[r²SCAN] excess hydrogen atom in a-TiSi, avg. over cells, site of lowest energy (remark: a learned potential made the glass): distance from H to the nearest host atom = 1.85 Å, coordination number of H = 4
[RPBE//rev-vdW-DF2] CHCHCHCHCH/NiSi2(111) (Si-terminated) (remark: the same calculation in rev-vdW-DF2 missed its lab check): formation energy (against CH4(g) and H2(g)) = 7.04 eV
[r²SCAN on r²SCAN+rVV10 geometries] amorphous SiO2 with 4.1 OH per nm², surface O atom (bonded to H and Si, and to Nb of the adsorbate; donating an H bond to O; 0.1 Å below the adsorbate-free surface's top heavy atom) beside intact adsorbed NbCl5, coverage 0.69 per nm² (remark: one small patch, and a learned potential made the glass; the surface is metastable, as it has a lower form): Bader charge of O (ground state) = -1.52 e, Bader charge of O (with the core hole, counting its charge) = -0.90 e
[transition-state theory with Eckart tunneling on PBE0-D3(BJ)//ωB97X-D3(BJ)] the gas-phase abstraction Pt(CH3)2(cod) + CH3 → Pt(cyclo[CH2CH2CHCHCH2CHCHCH])(CH3)2 + CH4, cod: 1,5-cyclooctadiene (remark: not checked against measurements): log10 of the rate constant in cm³ molecule⁻¹ s⁻¹ (100 °C, high-pressure limit) = -15.0, log10 of the rate constant in cm³ molecule⁻¹ s⁻¹ (200 °C, high-pressure limit) = -14.7, log10 of the rate constant in cm³ molecule⁻¹ s⁻¹ (300 °C, high-pressure limit) = -14.4, log10 of the rate constant in cm³ molecule⁻¹ s⁻¹ (400 °C, high-pressure limit) = -14.1